| Formula | Case | Method | Remark | Result |
|---|---|---|---|---|
| clean Ru(0001) | reaction Ru(tmm)(CO)3 → C7H5O3Ru* + H* (by C-H scission; Ru(tmm)(CO)3 = tricarbonyl(trimethylenemethane)ruthenium) at a full inhibitor layer of bis(dimethylamino)dimethylsilane (bound by SiMe2(NMe2)2 → SiC6H17N2* + ½ H2; 1.9 per nm²), 1.57 nm² surface unit cell | optB88-vdW//r2SCAN+rVV10 | not checked against measurements; the inhibitors move aside, over an unknown barrier | final-state energy with products adsorbed, relative to reactants at infinite separation -0.02 eV |
| reaction MoCp(CO)2(NO)* → MoCp(CO)2* + NO* on Mo(110) | - | r2SCAN+rVV10//rev-vdW-DF2 | this method puts whole depositions too far uphill | surface reaction energy ΔE, each adsorbate in its own cell -0.49 eV |
| densified amorphous SiO₂ network | reaction Si-O + HF → Si-F + H-O of one molecule with one Si-O bond, lowest among the bonds of this kind examined | rev-vdW-DF2 on r2SCAN+rVV10 geometries | the same calculation in r2SCAN+rVV10 missed its lab check on reaction energies; the glass is a bond-switching model | reaction energy ΔE referenced to the isolated molecule and the bare glass, negative if favorable -0.86 eV |
| amorphous Si3N4 with 4.3 NH2 and 4.3 NH per nm² | reaction N-H* + Hf(NMe2)4 → N-Hf(NMe2)3* + HNMe2 (first ligand exchange), surface cell area 1.16 nm² | rev-vdW-DF2//r2SCAN+rVV10 | not checked against measurements; its edge-sharing tetrahedra may be unusually reactive; one patch of a glass that a learned potential made | reaction energy from separated reactants to separated products -0.62 eV; reaction energy to the adsorbed product state, referenced to the separated reactants, before desorption -1.15 eV; desorption energy of the gas-phase product 0.54 eV |
| the reaction SiF2CH3* → CH3* + SiF2* on Si-terminated TaSi2(10-12) | - | optB88-vdW//rev-vdW-DF2 | not checked against measurements | surface reaction energy ΔE, each adsorbate in its own cell 0.24 eV |
| a-Al₂O₃ slab with 7.2 surface OH per nm² | reaction O-[C4H12NSi]* + MoO2Br2 → O-MoOBr2(O[C4H12NSi])* at a full inhibitor layer of bis(dimethylamino)dimethylsilane (bound by SiMe2(NMe2)2 + H* → SiC4H12N* + C2H7N; 1.8 per nm²), 1.11 nm² surface unit cell | rev-vdW-DF2//r2SCAN+rVV10 | not checked against measurements; one patch of a glass that a learned potential made; the slab has a lower form | final-state energy with products adsorbed, relative to reactants at infinite separation -0.64 eV |
| reaction Al(hfac)* → Al* + hfac* on Rh(211) | hfac: hexafluoroacetylacetonate | rev-vdW-DF2 | this method puts whole depositions too far uphill | surface reaction energy ΔE, each adsorbate in its own cell 1.06 eV |
| *CH₃CCH₂ + *O → *CH₃CCH + *OH on W(110) | - | optB88-vdW//rev-vdW-DF2 | not checked against measurements | surface reaction energy ΔE, each adsorbate in its own cell -0.07 eV |